Calculated properties

Li$_2$SnTe$_4$Zn in I$\bar{4}$2m (temperature: 300, mass of: Sn, mass: 28.1) was studied in Boltzmann equation in r2SCAN, with Sn's mass set to 28.1, where its Tr(κ$_{ph}$)/3 at T = 300 K from the phonon Boltzmann equation at the r2SCAN level, with one atomic species assigned a different mass equals 5.69 W/(m K), its largest principal value of the r2SCAN BTE lattice thermal conductivity tensor at 300 K with the mass of one element artificially altered equals 6.92 W/(m K), its r2SCAN BTE phonon thermal conductivity κ$_{ph}$ in the direction of poorest heat conduction at 300 K, with one element assigned a different mass equals 3.21 W/(m K), its ratio of maximum to minimum directional lattice thermal conductivity at 300 K from the Boltzmann transport equation with r2SCAN and an altered atomic mass for one element equals 2.16, its r2SCAN BTE isotope-pure κ$_{ph}$ at T = 300 K, averaged over directions, with one element assigned a different mass equals 5.91 W/(m K) and its mean fractional linewidth ⟨Γ/ω⟩ at T = 300 K from the phonon BTE (r2SCAN, one element assigned a different mass) equals 1.14 %.
Within Boltzmann equation in r2SCAN+rVV10, with Cd's mass set to 65.4, chalcopyrite cadmium tin phosphide (temperature: 300, mass of: Cd, mass: 65.4) is found to have a Tr(κ$_{ph}$)/3 at T = 300 K from the phonon Boltzmann equation at the r2SCAN level, with one atomic species assigned a different mass of 23.46 W/(m K), a largest principal value of the r2SCAN BTE lattice thermal conductivity tensor at 300 K with the mass of one element artificially altered of 24.45 W/(m K), a r2SCAN BTE phonon thermal conductivity κ$_{ph}$ in the direction of poorest heat conduction at 300 K, with one element assigned a different mass of 22.97 W/(m K), a ratio of maximum to minimum directional lattice thermal conductivity at 300 K from the Boltzmann transport equation with r2SCAN and an altered atomic mass for one element of 1.06, a r2SCAN BTE isotope-pure κ$_{ph}$ at T = 300 K, averaged over directions, with one element assigned a different mass of 24.80 W/(m K) and a mean fractional linewidth ⟨Γ/ω⟩ at T = 300 K from the phonon BTE (r2SCAN, one element assigned a different mass) of 0.46 %.
Within Boltzmann equation in r2SCAN+rVV10, with As's mass set to 118.7, chalcopyrite BeSnAs2 in I-42d (temperature: 300, mass of: As, mass: 118.7) is found to have a Tr(κ$_{ph}$)/3 at T = 300 K from the phonon Boltzmann equation at the r2SCAN level, with one atomic species assigned a different mass of 23.58 W/(m K), a largest principal value of the r2SCAN BTE lattice thermal conductivity tensor at 300 K with the mass of one element artificially altered of 24.64 W/(m K), a r2SCAN BTE phonon thermal conductivity κ$_{ph}$ in the direction of poorest heat conduction at 300 K, with one element assigned a different mass of 21.45 W/(m K), a ratio of maximum to minimum directional lattice thermal conductivity at 300 K from the Boltzmann transport equation with r2SCAN and an altered atomic mass for one element of 1.15, a r2SCAN BTE isotope-pure κ$_{ph}$ at T = 300 K, averaged over directions, with one element assigned a different mass of 24.24 W/(m K) and a mean fractional linewidth ⟨Γ/ω⟩ at T = 300 K from the phonon BTE (r2SCAN, one element assigned a different mass) of 0.36 %.
Within Boltzmann equation in r2SCAN+rVV10, with Bi's mass set to 121.8, Al$_2$BiP in I$\bar{4}$2d (temperature: 300, mass of: Bi, mass: 121.8) is found to have a Tr(κ$_{ph}$)/3 at T = 300 K from the phonon Boltzmann equation at the r2SCAN level, with one atomic species assigned a different mass of 24.40 W/(m K), a largest principal value of the r2SCAN BTE lattice thermal conductivity tensor at 300 K with the mass of one element artificially altered of 25.50 W/(m K), a r2SCAN BTE phonon thermal conductivity κ$_{ph}$ in the direction of poorest heat conduction at 300 K, with one element assigned a different mass of 22.20 W/(m K), a ratio of maximum to minimum directional lattice thermal conductivity at 300 K from the Boltzmann transport equation with r2SCAN and an altered atomic mass for one element of 1.15, a r2SCAN BTE isotope-pure κ$_{ph}$ at T = 300 K, averaged over directions, with one element assigned a different mass of 24.40 W/(m K) and a mean fractional linewidth ⟨Γ/ω⟩ at T = 300 K from the phonon BTE (r2SCAN, one element assigned a different mass) of 0.53 %.
Mg2Ge2Sb3P in C2 (temperature: 300, mass of: Sb, mass: 74.9) was studied in Boltzmann equation in r2SCAN, with Sb's mass set to 74.9, where its Tr(κ$_{ph}$)/3 at T = 300 K from the phonon Boltzmann equation at the r2SCAN level, with one atomic species assigned a different mass equals 8.81 W/(m K), its largest principal value of the r2SCAN BTE lattice thermal conductivity tensor at 300 K with the mass of one element artificially altered equals 9.28 W/(m K), its r2SCAN BTE phonon thermal conductivity κ$_{ph}$ in the direction of poorest heat conduction at 300 K, with one element assigned a different mass equals 8.20 W/(m K), its ratio of maximum to minimum directional lattice thermal conductivity at 300 K from the Boltzmann transport equation with r2SCAN and an altered atomic mass for one element equals 1.13, its r2SCAN BTE isotope-pure κ$_{ph}$ at T = 300 K, averaged over directions, with one element assigned a different mass equals 8.97 W/(m K) and its mean fractional linewidth ⟨Γ/ω⟩ at T = 300 K from the phonon BTE (r2SCAN, one element assigned a different mass) equals 1.11 %.
CuAlTeSe in Cc (temperature: 300, mass of: Se, mass: 32.1) was studied in Boltzmann equation in r2SCAN, with Se's mass set to 32.1, where its Tr(κ$_{ph}$)/3 at T = 300 K from the phonon Boltzmann equation at the r2SCAN level, with one atomic species assigned a different mass equals 7.29 W/(m K), its largest principal value of the r2SCAN BTE lattice thermal conductivity tensor at 300 K with the mass of one element artificially altered equals 8.27 W/(m K), its r2SCAN BTE phonon thermal conductivity κ$_{ph}$ in the direction of poorest heat conduction at 300 K, with one element assigned a different mass equals 6.67 W/(m K), its ratio of maximum to minimum directional lattice thermal conductivity at 300 K from the Boltzmann transport equation with r2SCAN and an altered atomic mass for one element equals 1.24, its r2SCAN BTE isotope-pure κ$_{ph}$ at T = 300 K, averaged over directions, with one element assigned a different mass equals 7.39 W/(m K) and its mean fractional linewidth ⟨Γ/ω⟩ at T = 300 K from the phonon BTE (r2SCAN, one element assigned a different mass) equals 2.13 %.
Nb$_2$O$_4$Sr in Pbcm (temperature: 300, mass of: Sr, mass: 26.0) was studied in Boltzmann equation in r2SCAN, with Sr's mass set to 26, where its Tr(κ$_{ph}$)/3 at T = 300 K from the phonon Boltzmann equation at the r2SCAN level, with one atomic species assigned a different mass equals 29.66 W/(m K), its largest principal value of the r2SCAN BTE lattice thermal conductivity tensor at 300 K with the mass of one element artificially altered equals 39.78 W/(m K), its r2SCAN BTE phonon thermal conductivity κ$_{ph}$ in the direction of poorest heat conduction at 300 K, with one element assigned a different mass equals 11.13 W/(m K), its ratio of maximum to minimum directional lattice thermal conductivity at 300 K from the Boltzmann transport equation with r2SCAN and an altered atomic mass for one element equals 3.57, its r2SCAN BTE isotope-pure κ$_{ph}$ at T = 300 K, averaged over directions, with one element assigned a different mass equals 29.84 W/(m K) and its mean fractional linewidth ⟨Γ/ω⟩ at T = 300 K from the phonon BTE (r2SCAN, one element assigned a different mass) equals 0.51 %.
chalcopyrite lithium aluminum telluride (temperature: 300, mass of: Li, mass: 63.5) was studied in Boltzmann equation in r2SCAN, with Li's mass set to 63.5, where its Tr(κ$_{ph}$)/3 at T = 300 K from the phonon Boltzmann equation at the r2SCAN level, with one atomic species assigned a different mass equals 3.77 W/(m K), its largest principal value of the r2SCAN BTE lattice thermal conductivity tensor at 300 K with the mass of one element artificially altered equals 4.20 W/(m K), its r2SCAN BTE phonon thermal conductivity κ$_{ph}$ in the direction of poorest heat conduction at 300 K, with one element assigned a different mass equals 3.56 W/(m K), its ratio of maximum to minimum directional lattice thermal conductivity at 300 K from the Boltzmann transport equation with r2SCAN and an altered atomic mass for one element equals 1.18, its r2SCAN BTE isotope-pure κ$_{ph}$ at T = 300 K, averaged over directions, with one element assigned a different mass equals 3.84 W/(m K) and its mean fractional linewidth ⟨Γ/ω⟩ at T = 300 K from the phonon BTE (r2SCAN, one element assigned a different mass) equals 1.20 %.
As$_4$CdMgSi$_2$ in I$\bar{4}$ (temperature: 300, mass of: Si, mass: 72.6) was studied in Boltzmann equation in r2SCAN, with Si's mass set to 72.6, where its Tr(κ$_{ph}$)/3 at T = 300 K from the phonon Boltzmann equation at the r2SCAN level, with one atomic species assigned a different mass equals 9.38 W/(m K), its largest principal value of the r2SCAN BTE lattice thermal conductivity tensor at 300 K with the mass of one element artificially altered equals 9.56 W/(m K), its r2SCAN BTE phonon thermal conductivity κ$_{ph}$ in the direction of poorest heat conduction at 300 K, with one element assigned a different mass equals 9.01 W/(m K), its ratio of maximum to minimum directional lattice thermal conductivity at 300 K from the Boltzmann transport equation with r2SCAN and an altered atomic mass for one element equals 1.06, its r2SCAN BTE isotope-pure κ$_{ph}$ at T = 300 K, averaged over directions, with one element assigned a different mass equals 9.52 W/(m K) and its mean fractional linewidth ⟨Γ/ω⟩ at T = 300 K from the phonon BTE (r2SCAN, one element assigned a different mass) equals 0.77 %.
Within Boltzmann equation in r2SCAN+rVV10, with Sr's mass set to 207.2, Sr2Bi2Se5 in P-3m1 (temperature: 300, mass of: Sr, mass: 207.2) is found to have a Tr(κ$_{ph}$)/3 at T = 300 K from the phonon Boltzmann equation at the r2SCAN level, with one atomic species assigned a different mass of 1.94 W/(m K), a largest principal value of the r2SCAN BTE lattice thermal conductivity tensor at 300 K with the mass of one element artificially altered of 2.57 W/(m K), a r2SCAN BTE phonon thermal conductivity κ$_{ph}$ in the direction of poorest heat conduction at 300 K, with one element assigned a different mass of 0.69 W/(m K), a ratio of maximum to minimum directional lattice thermal conductivity at 300 K from the Boltzmann transport equation with r2SCAN and an altered atomic mass for one element of 3.70, a r2SCAN BTE isotope-pure κ$_{ph}$ at T = 300 K, averaged over directions, with one element assigned a different mass of 1.96 W/(m K) and a mean fractional linewidth ⟨Γ/ω⟩ at T = 300 K from the phonon BTE (r2SCAN, one element assigned a different mass) of 2.47 %.
Ca$_3$Ge$_2$O$_7$ in Cmc2$_1$ (temperature: 300, grain: 20, mass of: Ca, mass: 70.8) was studied in Boltzmann equation in r2SCAN, with Ca's mass set to 70.8, where its Tr(κ$_{ph}$)/3 at T = 300 K from the phonon Boltzmann equation at the r2SCAN level, with one atomic species assigned a different mass equals 4.22 W/(m K), its largest principal value of the r2SCAN BTE lattice thermal conductivity tensor at 300 K with the mass of one element artificially altered equals 4.42 W/(m K), its r2SCAN BTE phonon thermal conductivity κ$_{ph}$ in the direction of poorest heat conduction at 300 K, with one element assigned a different mass equals 3.96 W/(m K), its ratio of maximum to minimum directional lattice thermal conductivity at 300 K from the Boltzmann transport equation with r2SCAN and an altered atomic mass for one element equals 1.12, its r2SCAN BTE isotope-pure κ$_{ph}$ at T = 300 K, averaged over directions, with one element assigned a different mass equals 4.24 W/(m K) and its mean fractional linewidth ⟨Γ/ω⟩ at T = 300 K from the phonon BTE (r2SCAN, one element assigned a different mass) equals 2.94 %.
sulvanite-type copper vanadium telluride (temperature: 300, mass of: V, mass: 180.9) was studied in Boltzmann equation in r2SCAN, with V's mass set to 180.9, where its Tr(κ$_{ph}$)/3 at T = 300 K from the phonon Boltzmann equation at the r2SCAN level, with one atomic species assigned a different mass equals 5.70 W/(m K), its largest principal value of the r2SCAN BTE lattice thermal conductivity tensor at 300 K with the mass of one element artificially altered equals 5.70 W/(m K), its r2SCAN BTE phonon thermal conductivity κ$_{ph}$ in the direction of poorest heat conduction at 300 K, with one element assigned a different mass equals 5.70 W/(m K), its ratio of maximum to minimum directional lattice thermal conductivity at 300 K from the Boltzmann transport equation with r2SCAN and an altered atomic mass for one element equals 1.00, its r2SCAN BTE isotope-pure κ$_{ph}$ at T = 300 K, averaged over directions, with one element assigned a different mass equals 5.76 W/(m K) and its mean fractional linewidth ⟨Γ/ω⟩ at T = 300 K from the phonon BTE (r2SCAN, one element assigned a different mass) equals 1.11 %.
BeMgTe$_2$ in I$\bar{4}$2d (temperature: 300, mass of: Mg, mass: 9.0) was studied in Boltzmann equation in r2SCAN, with Mg's mass set to 9, where its Tr(κ$_{ph}$)/3 at T = 300 K from the phonon Boltzmann equation at the r2SCAN level, with one atomic species assigned a different mass equals 16.43 W/(m K), its largest principal value of the r2SCAN BTE lattice thermal conductivity tensor at 300 K with the mass of one element artificially altered equals 16.77 W/(m K), its r2SCAN BTE phonon thermal conductivity κ$_{ph}$ in the direction of poorest heat conduction at 300 K, with one element assigned a different mass equals 15.74 W/(m K), its ratio of maximum to minimum directional lattice thermal conductivity at 300 K from the Boltzmann transport equation with r2SCAN and an altered atomic mass for one element equals 1.07, its r2SCAN BTE isotope-pure κ$_{ph}$ at T = 300 K, averaged over directions, with one element assigned a different mass equals 18.03 W/(m K) and its mean fractional linewidth ⟨Γ/ω⟩ at T = 300 K from the phonon BTE (r2SCAN, one element assigned a different mass) equals 0.68 %.
CuAu-ordered AlAs$_2$In (temperature: 300, mass of: Al, mass: 114.8) was studied in Boltzmann equation in r2SCAN, with Al's mass set to 114.8, where its Tr(κ$_{ph}$)/3 at T = 300 K from the phonon Boltzmann equation at the r2SCAN level, with one atomic species assigned a different mass equals 27.34 W/(m K), its largest principal value of the r2SCAN BTE lattice thermal conductivity tensor at 300 K with the mass of one element artificially altered equals 28.30 W/(m K), its r2SCAN BTE phonon thermal conductivity κ$_{ph}$ in the direction of poorest heat conduction at 300 K, with one element assigned a different mass equals 25.41 W/(m K), its ratio of maximum to minimum directional lattice thermal conductivity at 300 K from the Boltzmann transport equation with r2SCAN and an altered atomic mass for one element equals 1.11, its r2SCAN BTE isotope-pure κ$_{ph}$ at T = 300 K, averaged over directions, with one element assigned a different mass equals 27.36 W/(m K) and its mean fractional linewidth ⟨Γ/ω⟩ at T = 300 K from the phonon BTE (r2SCAN, one element assigned a different mass) equals 0.91 %.
O$_{16}$Sr$_2$Zr$_7$ in R$\bar{3}$ (temperature: 300, mass of: Sr, mass: 137.3) was studied in Boltzmann equation in r2SCAN, with Sr's mass set to 137.3, where its Tr(κ$_{ph}$)/3 at T = 300 K from the phonon Boltzmann equation at the r2SCAN level, with one atomic species assigned a different mass equals 4.91 W/(m K), its largest principal value of the r2SCAN BTE lattice thermal conductivity tensor at 300 K with the mass of one element artificially altered equals 5.40 W/(m K), its r2SCAN BTE phonon thermal conductivity κ$_{ph}$ in the direction of poorest heat conduction at 300 K, with one element assigned a different mass equals 4.67 W/(m K), its ratio of maximum to minimum directional lattice thermal conductivity at 300 K from the Boltzmann transport equation with r2SCAN and an altered atomic mass for one element equals 1.16, its r2SCAN BTE isotope-pure κ$_{ph}$ at T = 300 K, averaged over directions, with one element assigned a different mass equals 4.93 W/(m K) and its mean fractional linewidth ⟨Γ/ω⟩ at T = 300 K from the phonon BTE (r2SCAN, one element assigned a different mass) equals 2.41 %.
Al$_2$SiTe in I$\bar{4}$2d (temperature: 300, grain: 50, mass of: Al, mass: 69.7) was studied in Boltzmann equation in r2SCAN, with Al's mass set to 69.7, where its Tr(κ$_{ph}$)/3 at T = 300 K from the phonon Boltzmann equation at the r2SCAN level, with one atomic species assigned a different mass equals 14.18 W/(m K), its largest principal value of the r2SCAN BTE lattice thermal conductivity tensor at 300 K with the mass of one element artificially altered equals 14.49 W/(m K), its r2SCAN BTE phonon thermal conductivity κ$_{ph}$ in the direction of poorest heat conduction at 300 K, with one element assigned a different mass equals 13.57 W/(m K), its ratio of maximum to minimum directional lattice thermal conductivity at 300 K from the Boltzmann transport equation with r2SCAN and an altered atomic mass for one element equals 1.07, its r2SCAN BTE isotope-pure κ$_{ph}$ at T = 300 K, averaged over directions, with one element assigned a different mass equals 14.53 W/(m K) and its mean fractional linewidth ⟨Γ/ω⟩ at T = 300 K from the phonon BTE (r2SCAN, one element assigned a different mass) equals 0.59 %.
Within Boltzmann equation in r2SCAN+rVV10, with As's mass set to 121.8, Al4SbAs3 in P-43m (temperature: 300, mass of: As, mass: 121.8) is found to have a Tr(κ$_{ph}$)/3 at T = 300 K from the phonon Boltzmann equation at the r2SCAN level, with one atomic species assigned a different mass of 61.58 W/(m K), a largest principal value of the r2SCAN BTE lattice thermal conductivity tensor at 300 K with the mass of one element artificially altered of 61.58 W/(m K), a r2SCAN BTE phonon thermal conductivity κ$_{ph}$ in the direction of poorest heat conduction at 300 K, with one element assigned a different mass of 61.58 W/(m K), a ratio of maximum to minimum directional lattice thermal conductivity at 300 K from the Boltzmann transport equation with r2SCAN and an altered atomic mass for one element of 1.00, a r2SCAN BTE isotope-pure κ$_{ph}$ at T = 300 K, averaged over directions, with one element assigned a different mass of 62.64 W/(m K) and a mean fractional linewidth ⟨Γ/ω⟩ at T = 300 K from the phonon BTE (r2SCAN, one element assigned a different mass) of 0.20 %.
Within Boltzmann equation in r2SCAN+rVV10, with Cl's mass set to 79.9, Cl$_3$IrTe$_6$ in R$\bar{3}$c (temperature: 300, mass of: Cl, mass: 79.9) is found to have a Tr(κ$_{ph}$)/3 at T = 300 K from the phonon Boltzmann equation at the r2SCAN level, with one atomic species assigned a different mass of 0.90 W/(m K), a largest principal value of the r2SCAN BTE lattice thermal conductivity tensor at 300 K with the mass of one element artificially altered of 1.85 W/(m K), a r2SCAN BTE phonon thermal conductivity κ$_{ph}$ in the direction of poorest heat conduction at 300 K, with one element assigned a different mass of 0.43 W/(m K), a ratio of maximum to minimum directional lattice thermal conductivity at 300 K from the Boltzmann transport equation with r2SCAN and an altered atomic mass for one element of 4.33, a r2SCAN BTE isotope-pure κ$_{ph}$ at T = 300 K, averaged over directions, with one element assigned a different mass of 0.91 W/(m K) and a mean fractional linewidth ⟨Γ/ω⟩ at T = 300 K from the phonon BTE (r2SCAN, one element assigned a different mass) of 2.70 %.
Within Boltzmann equation in r2SCAN, with K's mass set to 132.9, KLaSe$_2$ in R$\bar{3}$m (temperature: 300, mass of: K, mass: 132.9) is found to have a Tr(κ$_{ph}$)/3 at T = 300 K from the phonon Boltzmann equation at the r2SCAN level, with one atomic species assigned a different mass of 2.25 W/(m K), a largest principal value of the r2SCAN BTE lattice thermal conductivity tensor at 300 K with the mass of one element artificially altered of 2.68 W/(m K), a r2SCAN BTE phonon thermal conductivity κ$_{ph}$ in the direction of poorest heat conduction at 300 K, with one element assigned a different mass of 1.37 W/(m K), a ratio of maximum to minimum directional lattice thermal conductivity at 300 K from the Boltzmann transport equation with r2SCAN and an altered atomic mass for one element of 1.96, a r2SCAN BTE isotope-pure κ$_{ph}$ at T = 300 K, averaged over directions, with one element assigned a different mass of 2.27 W/(m K) and a mean fractional linewidth ⟨Γ/ω⟩ at T = 300 K from the phonon BTE (r2SCAN, one element assigned a different mass) of 2.04 %.
Within Boltzmann equation in r2SCAN, with Ga's mass set to 27, Cu$_2$Ga$_2$S$_3$Te in C2 (temperature: 300, mass of: Ga, mass: 27.0) is found to have a Tr(κ$_{ph}$)/3 at T = 300 K from the phonon Boltzmann equation at the r2SCAN level, with one atomic species assigned a different mass of 6.70 W/(m K), a largest principal value of the r2SCAN BTE lattice thermal conductivity tensor at 300 K with the mass of one element artificially altered of 7.49 W/(m K), a r2SCAN BTE phonon thermal conductivity κ$_{ph}$ in the direction of poorest heat conduction at 300 K, with one element assigned a different mass of 5.64 W/(m K), a ratio of maximum to minimum directional lattice thermal conductivity at 300 K from the Boltzmann transport equation with r2SCAN and an altered atomic mass for one element of 1.33, a r2SCAN BTE isotope-pure κ$_{ph}$ at T = 300 K, averaged over directions, with one element assigned a different mass of 6.76 W/(m K) and a mean fractional linewidth ⟨Γ/ω⟩ at T = 300 K from the phonon BTE (r2SCAN, one element assigned a different mass) of 2.96 %.
HgB$_4$O$_7$ (mercury tetraborate) in Pmn2$_1$ (temperature: 300, mass of: Hg, mass: 118.7) was studied in Boltzmann equation in r2SCAN, with Hg's mass set to 118.7, where its Tr(κ$_{ph}$)/3 at T = 300 K from the phonon Boltzmann equation at the r2SCAN level, with one atomic species assigned a different mass equals 6.48 W/(m K), its largest principal value of the r2SCAN BTE lattice thermal conductivity tensor at 300 K with the mass of one element artificially altered equals 8.27 W/(m K), its r2SCAN BTE phonon thermal conductivity κ$_{ph}$ in the direction of poorest heat conduction at 300 K, with one element assigned a different mass equals 3.91 W/(m K), its ratio of maximum to minimum directional lattice thermal conductivity at 300 K from the Boltzmann transport equation with r2SCAN and an altered atomic mass for one element equals 2.11, its r2SCAN BTE isotope-pure κ$_{ph}$ at T = 300 K, averaged over directions, with one element assigned a different mass equals 6.68 W/(m K) and its mean fractional linewidth ⟨Γ/ω⟩ at T = 300 K from the phonon BTE (r2SCAN, one element assigned a different mass) equals 1.37 %.
Cd$_5$S$_4$Se in Cmc2$_1$ (temperature: 300, mass of: Se, mass: 32.1) was studied in Boltzmann equation in r2SCAN, with Se's mass set to 32.1, where its Tr(κ$_{ph}$)/3 at T = 300 K from the phonon Boltzmann equation at the r2SCAN level, with one atomic species assigned a different mass equals 8.52 W/(m K), its largest principal value of the r2SCAN BTE lattice thermal conductivity tensor at 300 K with the mass of one element artificially altered equals 9.73 W/(m K), its r2SCAN BTE phonon thermal conductivity κ$_{ph}$ in the direction of poorest heat conduction at 300 K, with one element assigned a different mass equals 7.72 W/(m K), its ratio of maximum to minimum directional lattice thermal conductivity at 300 K from the Boltzmann transport equation with r2SCAN and an altered atomic mass for one element equals 1.26, its r2SCAN BTE isotope-pure κ$_{ph}$ at T = 300 K, averaged over directions, with one element assigned a different mass equals 8.78 W/(m K) and its mean fractional linewidth ⟨Γ/ω⟩ at T = 300 K from the phonon BTE (r2SCAN, one element assigned a different mass) equals 0.85 %.
CaPtO3 in Cmcm (temperature: 300, mass of: Pt, mass: 28.1) was studied in Boltzmann equation in r2SCAN, with Pt's mass set to 28.1, where its Tr(κ$_{ph}$)/3 at T = 300 K from the phonon Boltzmann equation at the r2SCAN level, with one atomic species assigned a different mass equals 25.47 W/(m K), its largest principal value of the r2SCAN BTE lattice thermal conductivity tensor at 300 K with the mass of one element artificially altered equals 40.60 W/(m K), its r2SCAN BTE phonon thermal conductivity κ$_{ph}$ in the direction of poorest heat conduction at 300 K, with one element assigned a different mass equals 14.42 W/(m K), its ratio of maximum to minimum directional lattice thermal conductivity at 300 K from the Boltzmann transport equation with r2SCAN and an altered atomic mass for one element equals 2.82, its r2SCAN BTE isotope-pure κ$_{ph}$ at T = 300 K, averaged over directions, with one element assigned a different mass equals 25.88 W/(m K) and its mean fractional linewidth ⟨Γ/ω⟩ at T = 300 K from the phonon BTE (r2SCAN, one element assigned a different mass) equals 0.75 %.
Within Boltzmann equation in r2SCAN+rVV10, with S's mass set to 86.3, 1T-platinum disulfide in P$\bar{3}$m1 (temperature: 300, mass of: S, mass: 86.3) is found to have a Tr(κ$_{ph}$)/3 at T = 300 K from the phonon Boltzmann equation at the r2SCAN level, with one atomic species assigned a different mass of 59.69 W/(m K), a largest principal value of the r2SCAN BTE lattice thermal conductivity tensor at 300 K with the mass of one element artificially altered of 87.77 W/(m K), a r2SCAN BTE phonon thermal conductivity κ$_{ph}$ in the direction of poorest heat conduction at 300 K, with one element assigned a different mass of 3.55 W/(m K), a ratio of maximum to minimum directional lattice thermal conductivity at 300 K from the Boltzmann transport equation with r2SCAN and an altered atomic mass for one element of 24.74, a r2SCAN BTE isotope-pure κ$_{ph}$ at T = 300 K, averaged over directions, with one element assigned a different mass of 61.22 W/(m K) and a mean fractional linewidth ⟨Γ/ω⟩ at T = 300 K from the phonon BTE (r2SCAN, one element assigned a different mass) of 0.22 %.